Q: What does r2SCAN+rVV10 give for amorphous Si16Se73Te11 (remark: a learned potential made the glass; this method failed its lab check; its conductivities tend to be low)?
A: The vibrational thermal conductivity at 600 K in the Allen–Feldman model is 0.132 W/(m·K).